DFT results

the reaction CHCHC* → C2H2* + C* on Si-terminated C54-TiSi2(111)
functional: harmonic transition-state theory on r2SCAN+rVV10//rev-vdW-DF2
remark: the same calculation in rev-vdW-DF2 missed its lab check on barriers; the surface itself rearranges; the saddle has no imaginary mode on a rigid slab
log10 of the reverse reaction rate per site in s⁻¹ at unit coverages and 300 °C: 2.1

Mo(110) surface reaction step Al(CH3)3(s) + MoOCl3(s) → Al(CH3)3Cl(s) + MoOCl2(s), with (s) denoting an adsorbed surface species
functional: harmonic transition-state theory on optB88-vdW//rev-vdW-DF2
remark: the same calculation in rev-vdW-DF2 missed its lab check on barriers; a pose with a barely broken bond is lower; only an estimate, as no saddle converged
log10 of the reverse reaction rate per site in s⁻¹ at unit coverages and 300 °C: 8.1

SiFI₃* → SiI₃* + F* on the Si-terminated tetragonal MoSi₂(112) surface
functional: harmonic transition-state theory on RPBE//rev-vdW-DF2
remark: the path may rise further; a lower path, on which other bonds change too, may exist; the barrier may be far too high, as the path may not begin at the reactant's lowest pose; only an estimate, as no saddle converged
log10 of the reverse reaction rate per site in s⁻¹ at unit coverages and 300 °C: -8.0
log10 of the reaction probability per incident gas molecule at 300 °C: -15.7

the reaction Al(hfac)(CH3)2* → Al(hfac)(CH3)* + CH3* on Rh(111), hfac: hexafluoroacetylacetonate
functional: harmonic transition-state theory on optB88-vdW//rev-vdW-DF2
remark: the same calculation in rev-vdW-DF2 missed its lab check on barriers; the barrier may be far too high, as the path may not begin at the reactant's lowest pose; the path may not begin at the reactant's pose
log10 of the reverse reaction rate per site in s⁻¹ at unit coverages and 300 °C: 6.0
log10 of the reaction probability per incident gas molecule at 300 °C: 0.0

PtCl2(CO)2* → PtCl2(CO)* + CO* reaction on silicon-terminated PtSi(011) (axes b < a < c)
functional: harmonic transition-state theory on r2SCAN+rVV10//rev-vdW-DF2
remark: the same calculation in rev-vdW-DF2 missed its lab check on barriers; it probably has a faster way to split; only an estimate, as no saddle converged
log10 of the reverse reaction rate per site in s⁻¹ at unit coverages and 300 °C: 6.5
log10 of the reaction probability per incident gas molecule at 300 °C: 0.0

surface reaction AlH3F(ads) + TiF3(ads) → TiHF3(ads) + AlH2F(ads) on Al-terminated Al3Ti(110)
functional: harmonic transition-state theory on r2SCAN+rVV10//rev-vdW-DF2
remark: the same calculation in rev-vdW-DF2 missed its lab check on barriers
log10 of the reverse reaction rate per site in s⁻¹ at unit coverages and 300 °C: 5.1

reaction of Al(N(CH3)2)2* with CuCl* to form Al(N(CH3)2)2Cl* and Cu* on aluminum-terminated θ-CuAl2(001)
functional: harmonic transition-state theory on r2SCAN+rVV10//rev-vdW-DF2
remark: the same calculation in rev-vdW-DF2 missed its lab check on barriers; the surface itself rearranges; the barrier may be too low, as DFT didn't follow the whole path
log10 of the reverse reaction rate per site in s⁻¹ at unit coverages and 300 °C: 2.2

the reaction Ir(cyclo[C(CH2)CHCHCHCH])(chd)* → Ir(chd)* + cyclo[C(CH2)CHCHCHCH]* on Ir(211), chd: 1,3-cyclohexadiene
functional: harmonic transition-state theory on rev-vdW-DF2
remark: this method missed its lab check on barriers; an earlier saddle may be higher
log10 of the reverse reaction rate per site in s⁻¹ at unit coverages and 300 °C: 5.2

the reaction H2* → 2 H* on Ru(10-15) precovered with 2.4 (EtCp) per nm², 1.69 nm² cell
functional: harmonic transition-state theory on optB88-vdW//rev-vdW-DF2
remark: the same calculation in rev-vdW-DF2 missed its lab check on clean surfaces' barriers
log10 of the reverse reaction rate per site in s⁻¹ at unit coverages and 300 °C: 7.1
common logarithm of the reaction probability per surface collision from the gas phase at 300 °C, layer blocking not included: -0.4

surface step Al(Me-amd)I2* → AlI2* + Me-amd* on the Al/Sc-terminated Al3Sc(111) surface, Me-amd: N,N'-dimethylacetamidinate
functional: harmonic transition-state theory on r2SCAN+rVV10//rev-vdW-DF2
remark: the same calculation in rev-vdW-DF2 missed its lab check on barriers; DFT didn't follow the whole path
log10 of the reverse reaction rate per site in s⁻¹ at unit coverages and 300 °C: 6.1
log10 of the reaction probability per incident gas molecule at 300 °C: 0.0

the reaction SiI3OC(CH3)(CHC(CH3)(O))* → SiI2OC(CH3)(CHC(CH3)(O))* + I* on Si-terminated IrSi(011) (axes b < a < c)
functional: harmonic transition-state theory on RPBE//rev-vdW-DF2
remark: the barrier may be too low, as DFT didn't follow the whole path
log10 of the reverse reaction rate per site in s⁻¹ at unit coverages and 300 °C: -3.6
log10 of the reaction probability per incident gas molecule at 300 °C: -6.6

the reaction SiFI2* → SiI2* + F* on Si-terminated tetragonal WSi2(112)
functional: harmonic transition-state theory on r2SCAN+rVV10//rev-vdW-DF2
remark: the same calculation in rev-vdW-DF2 missed its lab check on barriers; a pose with a barely broken bond is lower
log10 of the reverse reaction rate per site in s⁻¹ at unit coverages and 300 °C: -0.1

the reaction Si3H8* → SiH3SiHSiH3* + H* on Si-terminated Mo3Si(110)
functional: harmonic transition-state theory on r2SCAN+rVV10//rev-vdW-DF2
remark: the same calculation in rev-vdW-DF2 missed its lab check on barriers; an adsorbate has partly split; it probably has a faster way to split
log10 of the reverse reaction rate per site in s⁻¹ at unit coverages and 300 °C: 7.5

migration of one CH3CH(CH2)CH3 group from surface-bound Al(CH3CH(CH2)CH3)3Cl to surface-bound RuCl3 to produce Al(CH3CH(CH2)CH3)2Cl* and Ru(CH3CH(CH2)CH3)Cl3* on the Al-terminated RuAl(100) slab
functional: harmonic transition-state theory on optB88-vdW//rev-vdW-DF2
remark: the same calculation in rev-vdW-DF2 missed its lab check on barriers; the barrier may be far too high, as the path may not begin at the reactant's lowest pose; only an estimate, as no saddle converged
log10 of the reverse reaction rate per site in s⁻¹ at unit coverages and 300 °C: -0.5

surface reaction SiN(ads) → N(ads) + Si(ads) on Al-terminated Al3Ta(110)
functional: harmonic transition-state theory on rev-vdW-DF2
remark: this method missed its lab check on barriers; a lower minimum than the products' lies just after the saddle
log10 of the reverse reaction rate per site in s⁻¹ at unit coverages and 300 °C: 12.6

dissociation of adsorbed CHOH into adsorbed CH and OH on the Si-terminated NbSi2(10-12) surface
functional: harmonic transition-state theory on rev-vdW-DF2
remark: this method missed its lab check on barriers
log10 of the reverse reaction rate per site in s⁻¹ at unit coverages and 300 °C: -8.6

scission of surface-bound SiF3N(CH3)2 into surface-bound N(CH3)2 and SiF3 on the Co/Si termination of CoSi(100)
functional: harmonic transition-state theory on r2SCAN+rVV10//rev-vdW-DF2
remark: the same calculation in rev-vdW-DF2 missed its lab check on barriers; a lower minimum than the products' lies just after the saddle; the saddle is mainly another motion than the bond's breaking; the slab's lower magnetic state isn't used
log10 of the reverse reaction rate per site in s⁻¹ at unit coverages and 300 °C: 1.6